Simulation summary

compound & space group & functional & formation energy [eV per atom] \\
\hline
Na2 Pt1 Se2 & Cmc21 & optB86b-vdW & -0.81 \\
Ce1 Ge2 Ni1 Pt1 & P21/m & DFT-r2SCAN & -0.84 \\